Calculations on the recoil ejection of SiCl from the surface of Cl-terminated Si(111) (one Cl per surface Si atom) (kick 50° from the outward normal at a random open azimuth to the group SiCl as a whole, which has 3 Si-Si bonds to the surface and whose Si lies 2.06 Å below the highest atom, 1.15 nm² cell at 0 K, one trajectory after a recoil of 8.811 eV) with r²SCAN molecular dynamics yield a force pulling the SiCl back (at 17.11 fs) of 2.31 eV/Å, a force pulling the SiCl back (at 34.51 fs) of 2.18 eV/Å, a force pulling the SiCl back (at 60.19 fs) of 0.33 eV/Å, a force pulling the SiCl back (at 85.96 fs) of -0.13 eV/Å, a force pulling the SiCl back (at 114.43 fs) of 0.43 eV/Å and a force pulling the SiCl back (at 142.21 fs) of 0.62 eV/Å.